Simulation summary

MoW (Cmmm, no. 65), +0.5% [001] uniaxial strain by DFT (PBE) -> electronic density of states near the Fermi level (within about 0.2 eV) 0.532 states/eV per atom, ⟨v_F⟩ 7.783 10⁵ m/s, energy difference ΔE with respect to the unstrained lattice 0.344 meV/atom, longitudinal stress in uniaxial tension (+) or compression (−) 1.643 GPa
BeCd₂S₃ (P3m1, no. 156) by DFT (PBEsol) (remark: without LO-TO splitting) -> highest-frequency Γ mode without LO–TO splitting 597 cm⁻¹
PbRb₂GeO₄ (C2, no. 5) by mBJ -> hole effective mass m_h* harmonically averaged over directions 3.583 m_0
Mo3ReS8 (P-6m2) by PBE+D3(BJ) (remark: doubtful) -> largest on-site spin moment 0.186 μB
In₂CaSi₂ (P4mm, no. 99), (001) biaxial strain, ε = -1% by DFT (PBEsol) -> atomic volume 26.7 Å³/atom
hexagonal diamond Sn (P63/mmc) by MACE-MPA-0 (machine-learned potential) -> polycrystalline shear modulus in the Voigt-Reuss-Hill approximation 15.97 GPa, polycrystalline Young's modulus (Hill) 42.13 GPa, stiffness matrix element C11 54.26 GPa, stiffness matrix element C12 30.83 GPa, stiffness matrix element C13 24.35 GPa, stiffness matrix element C33 86.84 GPa; vs lab value: Sn (β (tetragonal), I41/amd): shear modulus = 20.6 GPa, Young's modulus = 44 GPa
D022 Al₃Nb (I4/mmm, no. 139) by DFT-LDA -> electronic density of states near the Fermi level (within about 0.2 eV) 0.130 states/eV per atom
WNb₃C₂ (Cm, no. 8), -1% [001] uniaxial strain by PET-OMat-S (machine-learned potential) -> atomic volume 13.8 Å³/atom
hcp Lu by DFT (r2SCAN) -> electronic density of states near the Fermi level (within about 0.2 eV) 1.665 states/eV per atom, ⟨v_F⟩ 3.035 10⁵ m/s
InGaO3 (R32) by HSE06@PBE -> calculated energy band gap 3.22 eV; vs lab value: InGaO3 (β-Ga2O3 type, C2/m): band gap = 3.3 eV (approximate)
FeCoBaAs₂ (I4̄m2, no. 119), (001) biaxial strain, ε = +1% by DFT (PBEsol) -> calculated energy band gap 0.00 eV
V₂NiS₄ (C2/m, no. 12) by DFT (PBEsol) -> electronic density of states near the Fermi level (within about 0.2 eV) 0.784 states/eV per atom
VTi₂HfO₈ (Pm, no. 6), +1.6% [100] uniaxial strain by DFT (r2SCAN) -> magnetic moment 0.08 μ_B/atom
LiNa₃S₄ (P3̄m1, no. 164), (0001) biaxial strain, ε = +2.4% by DFT (PBE) -> hole effective mass m_h* harmonically averaged over directions 1.186 m_0
SnCu₂Ag (Fm3̄m, no. 225) by PBE+D3(BJ) -> calculated energy band gap 0.00 eV
chalcopyrite AlLiTe₂ by PBE0@PBE -> calculated smallest direct gap 3.676 eV
Sb2Te3, sheet by r2SCAN+D3(BJ) -> ionization energy 4.95 eV
GaAgSeTe (Cc, no. 9) by DFT (PBEsol) -> min. Se–1NN distance 2.442 Å, longest Se bond length in the first coordination shell 2.607 Å
Ag₆CS (P6̄m2, no. 187) by PET-OMAD-S (machine-learned potential) (remark: without LO-TO splitting) -> highest-frequency Γ mode without LO–TO splitting 456 cm⁻¹
M'-TaYO₄, under biaxial strain of -2.4% in the (001) plane, other dimensions fixed by DFT (PBE) -> hole effective mass m_h* harmonically averaged over directions 1.880 m_0, mean biaxial stress (tension positive) -8.441 GPa
Co₆WTi (P4/mmm, no. 123), under biaxial strain of +2.25% in the (001) plane, other dimensions fixed by DFT-LDA -> calculated energy band gap 0.00 eV
Cd3Y2In3 (P-6m2) by DFT (PBE) -> electronic density of states near the Fermi level (within about 0.2 eV) 0.564 states/eV per atom
S (P3₁21, no. 152) by GW (G0W0 from LDA) -> calculated smallest direct gap 4.264 eV
Al₄Ni₃Pt (R3, no. 146), under 6 GPa pressure by DFT (PBE) -> electronic density of states near the Fermi level (within about 0.2 eV) 0.242 states/eV per atom